RPBE on rescaled rev-vdW-DF2 geometries predicts that the Si-terminated CoSi₂(111) slab with one As atom substituted for Si in its uppermost atomic plane (remark: the same calculation in rev-vdW-DF2 missed its lab check on pure metals; the thin clean slab is slightly more stable with its upper planes slid) has a substitution energy of As for Si (As referenced to gas-phase AsH₃ minus 3/2 H₂, Si to solid Si) of -0.91 eV and an E_segr from a like site at 6.1 Å depth to this site (negative if exothermic) of -1.36 eV.
r2SCAN+rVV10 on rescaled rev-vdW-DF2 geometries predicts that Cl substituting for one Ti atom at a depth of 1.3 Å in Al-terminated Al₃Ti(110) (Cl relaxes off the site) (remark: the same calculation in rev-vdW-DF2 missed its lab check on pure metals; metastable, as the impurity lies lower away from the site) has an energy to replace one titanium atom with chlorine, referred to gaseous HCl less half a molecule of H₂ and to solid titanium of 1.92 eV and an E_segr from a like site at 4.0 Å depth to this site (negative if exothermic) of -1.57 eV.
RPBE on rescaled rev-vdW-DF2 geometries gives B in place of one Nb atom 4.1 Å below the Si-terminated NbSi2(10-12) surface (B relaxes off the site) (remark: the same calculation in rev-vdW-DF2 missed its lab check on pure metals; metastable, as the impurity lies lower away from the site) a substitution energy of B for Nb (B referenced to gas-phase BH₃ minus 3/2 H₂, Nb to solid Nb) of 3.99 eV.
rev-vdW-DF2 predicts that Br substituting for one Si atom at a depth of 5.1 Å in Si-terminated PtSi(011) (axes b < a < c) (remark: this method missed its lab check on pure metals) has an energy to replace one silicon atom with bromine, referred to gaseous HBr less half a molecule of H₂ and to solid silicon of 3.14 eV.
BEEF-vdW on rescaled rev-vdW-DF2 geometries predicts that As occupying a single Si vacancy 0.6 Å below the δ-Ni₂Si(100) surface with Ni termination (axes b < a < c, As relaxes off the site) (remark: the same calculation in rev-vdW-DF2 missed its lab check on pure metals; the clean slab may be magnetic) has a substitution energy of As for Si (As referenced to gas-phase AsH₃ minus 3/2 H₂, Si to solid Si) of -0.91 eV.
r2SCAN+rVV10 on rescaled rev-vdW-DF2 geometries predicts that a single titanium solute atom on a substitutional site 1.9 Å below the (100) surface of palladium (remark: the same calculation in rev-vdW-DF2 missed its lab check on pure metals) has a formation energy of substitutional Ti on the Pd site (referenced to the elemental solids) of -3.68 eV and an E_segr from a like site at 3.9 Å depth to this site (negative if exothermic) of -0.18 eV.
BEEF-vdW on rescaled rev-vdW-DF2 geometries predicts that Ge substituting for one Ru atom at a depth of 4.3 Å in Al-terminated RuAl(100) (remark: the same calculation in rev-vdW-DF2 missed its lab check on pure metals) has a formation energy of substitutional Ge on the Ru site (referenced to the elemental solids) of 0.98 eV.
rev-vdW-DF2 predicts that a single platinum solute atom on a substitutional site 2.2 Å below the (110) surface of tungsten (remark: this method missed its lab check on pure metals) has a formation energy of substitutional Pt on the W site (referenced to the elemental solids) of 0.80 eV and an E_segr from a like site at 4.4 Å depth to this site (negative if exothermic) of -0.04 eV.
RPBE on rescaled rev-vdW-DF2 geometries predicts that substitutional O at the Ti site 3.8 Å below the Si/Ti-terminated Ti₅Si₃(0001) surface (O relaxes off the site) (remark: the same calculation in rev-vdW-DF2 missed its lab check on pure metals) has an O-for-Ti substitutional energy with μ(O) = E(H₂O, gas) − E(H₂, gas) and μ(Ti) = E(solid Ti) per atom of 3.00 eV.
RPBE on rescaled rev-vdW-DF2 geometries predicts that a single Hf-for-Al substitution 4.2 Å under the mixed Al–Ni termination of NiAl(110) (remark: the same calculation in rev-vdW-DF2 missed its lab check on pure metals) has a formation energy of substitutional Hf on the Al site (referenced to the elemental solids) of 0.75 eV.
BEEF-vdW on rescaled rev-vdW-DF2 geometries predicts that Mo in place of one Ru atom 0.7 Å below the Ru(10-10) surface (remark: the same calculation in rev-vdW-DF2 missed its lab check on pure metals) has a formation energy of substitutional Mo on the Ru site (referenced to the elemental solids) of -0.41 eV and an E_segr from a like site at 4.6 Å depth to this site (negative if exothermic) of -0.15 eV.
BEEF-vdW on rescaled rev-vdW-DF2 geometries predicts that the Si-terminated C54-TiSi₂(111) surface with one Si atom at 0.6 Å depth replaced by I (axes a < b < c, I relaxes off the site) (remark: the same calculation in rev-vdW-DF2 missed its lab check on pure metals; the clean surface is partly reconstructed) has an energy to replace one silicon atom with iodine, referred to gaseous HI less half a molecule of H₂ and to solid silicon of -0.64 eV and an E_segr from a like site at 4.4 Å depth to this site (negative if exothermic) of -3.57 eV.